First-principles data

[hybrid DFT (HSE06)] monoclinic Si3C (C2/m, no. 12), biaxial ε_∥ = -1.5%, (001) plane: volume = 14.6 Å³/atom
[DFT (r2SCAN)] InGa4AlAs6 (P3m1): hole mass (harmonic mean over directions) = 0.190 m_e